First-principles data

RPBE on rescaled r2SCAN geometries run on Nb4N3 in I4/mmm, B trapped at a vacancy of Nb, the lowest of the inequivalent Nb sites (remark: not checked against measurements; a site further from the vacancy may bind it more) finished: log10 of the vacancies per host atom needed to trap half of the B (100 °C) = -0.2, log10 of the vacancies per host atom needed to trap half of the B (400 °C) = -0.5, log10 of the vacancies per host atom needed to trap half of the B (800 °C) = -0.7
r2SCAN run on AlTiN2 in I4_1/amd, B trapped at a vacancy of Ti (remark: not checked against measurements; the lone vacancy reconstructs, with one Al atom moved from its own site to a site of Ti) finished: log10 of the vacancies per host atom needed to trap half of the B (100 °C) = -54.4, log10 of the vacancies per host atom needed to trap half of the B (400 °C) = -30.2, log10 of the vacancies per host atom needed to trap half of the B (800 °C) = -19.0